According to r2SCAN+rVV10, the reaction B(CH3)3(g) → B(CH3)2* + CH3* (dissociative adsorption) at two bonded surface atoms (bare Si and bare Si) on otherwise H-passivated Si(110) surface (1.25 nm² simulation cell) has a ΔZPE‡ (transition state minus adsorbed state) of -0.04 eV, a zero-point vibrational energy (ZPVE) correction to the TS energy, relative to the separated reactants of -0.04 eV, a ΔZPE_ads before reaction of 0.00 eV and a ΔE_ZPE of the product state, referenced to the separated reactants of 0.02 eV.